First-principles data

With DFT-HSE06, we obtain for cubic Al12Sr8O24TeSe (P-43m) a calculated band gap of 3.89 eV.
With DFT-HSE06, we obtain for alpha-strontium cyanamide (Pnma) a calculated band gap of 4.84 eV.